Simulation summary

Si4C3Ge(010) (Pmn21) (film thickness 11.5 Å) was studied in v2-sregTM, where its theoretical band gap equals 0.00 eV.
Ba3Rh3Cu2IrSn6 (F222) was studied in r2SCAN+SOC, where its theoretical band gap equals 0.00 eV.
RhAsS (P213) was studied in revTPSS, where its theoretical band gap equals 1.29 eV. Measurements on RhAsS (phase not stated) find a band gap of 1.2 eV.
Within HSE06 hybrid DFT, Sc2ZrN3(10-10) (P-3m1) (film thickness 5.5 Å) is found to have a theoretical band gap of 0.00 eV.
Pb4SSeTe2(010) (C2/m) (film thickness 11.0 Å) was studied in HSE06 hybrid DFT, where its theoretical band gap equals 0.67 eV.
Within QSGW, tetragonal strontium hafnium oxide (I4/mcm) is found to have a theoretical band gap of 7.22 eV. In the lab, SrHfO3 (cubic perovskite, Pm-3m) shows a band gap of 6.1 eV.
Within HISS, Ag4Sn(110) (I4/m) (film thickness 9.2 Å) is found to have a theoretical band gap of 0.00 eV.
Hf2TaNi(110) (P4/mmm) (film thickness 6.6 Å) was studied in DFT (PBEsol), where its theoretical band gap equals 0.00 eV.
Within r2SCAN meta-GGA, Ti6GaC(11-20) (R-3) (film thickness 11.6 Å) is found to have a theoretical band gap of 0.00 eV.
Within r2SCAN+SOC, SrCo2Ga2(100) (I4/mmm) (film thickness 4.1 Å) is found to have a theoretical band gap of 0.00 eV.
Within HSE06 hybrid DFT, BaAu2(110) (I41/amd) (film thickness 9.4 Å) is found to have a theoretical band gap of 0.00 eV.
An ultrathin sheet of MnFeS2 (P-4m2) (thickness of 4 layers) was studied in HSE06+D3(BJ), where its theoretical band gap equals 0.00 eV.